Computed values

- KAuS2 [P4/mbm]: HSE mean atomic volume 25 Å^3/atom
- Y5Ge6 [Cmmm], Ga substituting for Ge (9-fold site), 16.7% Ga: r²SCAN DOS near EF (about ±0.4 eV) 0.469 states/eV per atom
- MnCo2Ni4 [Cm]: r²SCAN net magnetic moment μ 1.4 μB/atom
- EuPtGe3 [I4mm]: r²SCAN (remark: doubtful) DOS near EF (about ±0.2 eV) 0.522 states/eV per atom, spin polarisation near the Fermi level 38.33 %
- ordered In2Te0.25Se0.25S0.5 [Cm]: PET-OMAD-S (machine-learned potential) polycrystalline transverse sound velocity 1.579 km/s, elastic-constant Debye temperature TD 177.9 K
- GeSiC3 [Imm2], B_{C} (next to 3 C), on 1 of 30 sublattice sites: r²SCAN cell parameter a 2.832 Å, cell length b 15.99 Å, c lattice constant 4.412 Å, mean distance between the dopant and its 3 nearest neighbours 1.699 Å, change in average atomic volume 0.454 %
- Pd3Si [I-4]: r²SCAN formation enthalpy -0.6 eV atom⁻¹ [lab value: Pd3Si (Pnma): formation enthalpy = -253 kJ/mol (298 K)]
- Na5CuO2Te [P4/mmm], Sb substituting for Te, 1 in 4: MACE-MPA-0 (machine-learned potential) substitution energy E_sub 1.8 eV
- RbNaSe (100) surface [P4/nmm], d_slab = 7.2 Å: GGA-PBEsol ionization potential (IP) 3.8 eV
- Sr2PtIn6 (10-10) surface [P-3m1], d_slab = 22.8 Å: HSEsol DOS near EF (about ±0.2 eV) 0.448 states/eV per atom
- Cd2Zn2Hg2S3Se3 [Cm]: r2SCAN+rVV10 calculated energy gap 0.7 eV
- Ba2Zn2O2SeTe [P3m1]: GGA-PBEsol harmonic average of the effective mass of holes over crystal directions 0.322 m0, VRH shear modulus G 23.93 GPa, E_VRH 62.19 GPa, elastic stiffness constant C11 92.82 GPa, elastic stiffness constant C12 47.79 GPa
- BaFe2Si2 (101) surface [I4/mmm], d_slab = 7.6 Å: PBEsol+DMFT (remark: doubtful: the result may owe much to the strain of another method's geometry) maximum dynamically screened moment of a d shell in the paramagnetic state 1.810 μ_B, maximum equal-time d-shell moment 2.258 μ_B
- NbMo5Pt2 [P-4m2], neutral Nb vacancy, 32-atom cell, from the pure elements: MACE-MPA-0 (machine-learned potential) E_form 2.9 eV
- KHS [Pmc21]: DD-r2SCANH calculated energy gap 6.2 eV
- Cr4Al [I4/m], (110) surface, 9.0 Å film: r²SCAN (remark: doubtful: it includes the strain energy of another functional's geometry) surface energy per unit area 3.7 J/m^2